We ran r2SCAN on HSE06 geometries on the (Al_Ge + Vac_O) complex in argutite (GeO2) (charge 0, spin 1/2, about C2v symmetry, nucleus: O with 3 Ge at 1.88 to 1.91 Å, 3.28 Å from the atom with the most spin, mean of 4 alike) (remark: this charge is never the stable one) and found that its electric quadrupole interaction constant eQV_zz/h of O-17 is 7.74 MHz and its local spin population from Voronoi analysis is 0.007 electrons.